First-principles data

2H-WS2 (P63/mmc) with F on 6.25% of the S sites (2.3×10²¹ cm⁻³), bulk layered crystal, periodic array of neutral dopants, at the undoped r2SCAN+rVV10 lattice, site symmetry m, no spin-orbit coupling by HSE06 on r2SCAN+rVV10 geometries (remark: not checked against measurements; another form is close in energy, and other methods may prefer it) -> projection of the CBM state onto F 2.0 %, conduction-band-edge spin splitting ΔE_c (minority − majority) -0.042 eV